Calculated properties

Cu4Al3 (R-3m), (11-20) surface, 4.0 Å film by EAM (force field) → surface energy γ 1.3 J/m^2
hexagonal close-packed titanium, (0001) face, 11.6 Å film by PBE → surface energy γ 1.9 J/m^2 [experiment: Ti (P63/mmc): mean surface energy 1.7 J/m²]
titanium diantimonide (I4/mcm, tetragonal), (101) face, 10.8 Å film by PBE (remark: doubtful: it includes the strain energy of another functional's geometry) → surface energy γ 0.9 J/m^2
FeRu<sub>3</sub> (P6<sub>3</sub>/mmc, hexagonal), (0001) face, 4.2 Å film by RPBE (remark: doubtful: it includes the strain energy of another functional's geometry) → surface energy γ 2.4 J/m^2